Simulation summary

Al2PSb in P3m1, uniaxial strain ε = -2% along [11-20]; CHGNet 0.3.0 (machine-learned potential); strain energy: 1.247 meV atom⁻¹; stress along the uniaxial loading direction (positive for tension): -0.769 GPa
Li4OI2, nanosheet, +2.25% equibiaxial in-plane strain; PBEsol; strain energy: 3.623 meV atom⁻¹; average in-plane stress (tensile positive): 1.212 N/m
GaAl in R-3m, (10-10)-plane biaxial strain: +3%, cell clamped out of plane; PBE (remark: doubtful); strain energy: 11.16 meV atom⁻¹
19H-SiC in P3m1, (0001)-plane biaxial strain: +2.4%, cell clamped out of plane; CHGNet 0.3.0+D3(BJ) (machine-learned potential); strain energy: 16.68 meV atom⁻¹; mean in-plane stress σ_∥ (positive = tensile): 10.04 GPa
BiRu2AsO6 in R3, -0.5% (0001) biaxial strain; MACE-MPA-0 (machine-learned potential) (remark: doubtful: it relaxed to a cell whose proportions differ from the given one's by over 8%); strain energy: 0.335 meV atom⁻¹; mean in-plane stress σ_∥ (positive = tensile): -0.833 GPa
WMoS2Se2 in P-6m2, +3% (0001) biaxial strain; GFN1-xTB (tight binding); strain energy: 18.82 meV atom⁻¹; mean in-plane stress σ_∥ (positive = tensile): 5.252 GPa
PbSi2Ge3 in P3m1, +0.75% (0001) biaxial strain; MACE-MPA-0 (machine-learned potential); strain energy: 0.863 meV atom⁻¹; mean in-plane stress σ_∥ (positive = tensile): 0.745 GPa
Hf2TiCN2 in I4mm, -1% (001) biaxial strain; MACE-MPA-0 (machine-learned potential); strain energy: 4.397 meV atom⁻¹; mean in-plane stress σ_∥ (positive = tensile): -6.408 GPa
D022 TaAl3 in I4/mmm, uniaxial strain ε = +2% along [110]; PET-OMat-S (machine-learned potential); strain energy: 4.833 meV atom⁻¹; stress along the uniaxial loading direction (positive for tension): 4.793 GPa
PdPb4 in Ccce, uniaxial strain ε = -1% along [010]; EAM (force field); strain energy: 0.078 meV atom⁻¹; stress along the uniaxial loading direction (positive for tension): -0.083 GPa
Ga3AlAs4 in Pmm2, +2% biaxial strain in the (100) plane, other dimensions held; PET-OMAD-S (machine-learned potential); strain energy: 8.575 meV atom⁻¹; mean in-plane stress σ_∥ (positive = tensile): 2.867 GPa
HfSSe in P3m1, uniaxial strain ε = -1.5% along [1-100]; LDA; strain energy: 2.344 meV atom⁻¹; stress along the uniaxial loading direction (positive for tension): -2.018 GPa
InGaAlSb3 in P3m1, +1.5% (0001) biaxial strain; PET-OMat-S (machine-learned potential); strain energy: 4.055 meV atom⁻¹; mean in-plane stress σ_∥ (positive = tensile): 1.323 GPa
CuBiOTe in P4/nmm, +0.5% (001) biaxial strain; PBE; strain energy: 0.290 meV atom⁻¹; mean in-plane stress σ_∥ (positive = tensile): 0.570 GPa
Mg2GeSnO6 in Cc, +1.5% biaxial strain in the (100) plane; r2SCAN; strain energy: 2.310 meV atom⁻¹; mean in-plane stress σ_∥ (positive = tensile): 2.215 GPa
Sb2SeTe2, nanosheet, +0.5% equibiaxial in-plane strain; PBE; strain energy: 0.365 meV atom⁻¹; average in-plane stress (tensile positive): 0.402 N/m
α-Ti, +1.5% (0001) biaxial strain; PET-MAD-S 1.6 (machine-learned potential); strain energy: 5.017 meV atom⁻¹; mean in-plane stress σ_∥ (positive = tensile): 3.047 GPa
Ge3Si3N8 in Pm, +1.5% uniaxial strain along [100]; PBEsol; strain energy: 1.975 meV atom⁻¹; stress along the uniaxial loading direction (positive for tension): 3.842 GPa
NbVO5 in Cm, +1.2% (010) biaxial strain; MACE-MPA-0 (machine-learned potential); strain energy: 2.126 meV atom⁻¹; mean in-plane stress σ_∥ (positive = tensile): 1.997 GPa
Ga5P2As2Sb in Cm, (001)-plane biaxial strain: -4.5%, cell clamped out of plane; MACE-MPA-0 (machine-learned potential); strain energy: 50.71 meV atom⁻¹; mean in-plane stress σ_∥ (positive = tensile): -8.460 GPa
MgGeN2 in P3m1, +0.5% (0001) biaxial strain; PBE+D3(BJ); strain energy: 0.534 meV atom⁻¹; mean in-plane stress σ_∥ (positive = tensile): 1.559 GPa
Rb2K3Cl5 in C2/m, (010)-plane biaxial strain: +2.4%, cell clamped out of plane; SevenNet-0 (machine-learned potential); strain energy: 3.886 meV atom⁻¹; mean in-plane stress σ_∥ (positive = tensile): 0.800 GPa
MgCdZnO3 in P3m1, uniaxial strain ε = +1.5% along [1-100]; PBE+D3(BJ); strain energy: 1.370 meV atom⁻¹; stress along the uniaxial loading direction (positive for tension): 2.604 GPa
Sn4Ge9Si3 in Cm, -3% (100) biaxial strain; MACE-MPA-0 (machine-learned potential); strain energy: 18.38 meV atom⁻¹; mean in-plane stress σ_∥ (positive = tensile): -4.019 GPa
orthorhombic ZnGeN2, -3% (001) biaxial strain; PET-OMat-S (machine-learned potential); strain energy: 26.05 meV atom⁻¹; mean in-plane stress σ_∥ (positive = tensile): -12.41 GPa
Zr2NbN3 in Immm, +1.2% (001) biaxial strain; PET-MAD-S 1.6 (machine-learned potential); strain energy: 3.736 meV atom⁻¹; mean in-plane stress σ_∥ (positive = tensile): 4.203 GPa
zinc-blende GaAs in F-43m, -0.75% (110) biaxial strain; MACE-MPA-0 (machine-learned potential); strain energy: 1.105 meV atom⁻¹; mean in-plane stress σ_∥ (positive = tensile): -1.010 GPa
Hf2SnSiO8 in I-4m2, -1.5% (110) biaxial strain; r2SCAN; strain energy: 5.586 meV atom⁻¹; mean in-plane stress σ_∥ (positive = tensile): -4.838 GPa
Ta2O5 in Cmmm, +1.5% (001) biaxial strain; revPBE; strain energy: 10.19 meV atom⁻¹; mean in-plane stress σ_∥ (positive = tensile): 7.335 GPa
β-ZnP2O6, -1% (001) biaxial strain; PBEsol; strain energy: 1.032 meV atom⁻¹; mean in-plane stress σ_∥ (positive = tensile): -0.847 GPa
MgCd3Zn2Te6 in P3m1, -1% (0001) biaxial strain; SevenNet-l3i5+D3(BJ) (machine-learned potential); strain energy: 1.465 meV atom⁻¹; mean in-plane stress σ_∥ (positive = tensile): -0.736 GPa
CdSb in Pbca, -0.75% (001) biaxial strain; MACE-MPA-0+D3(BJ) (machine-learned potential); strain energy: 0.779 meV atom⁻¹; mean in-plane stress σ_∥ (positive = tensile): -0.582 GPa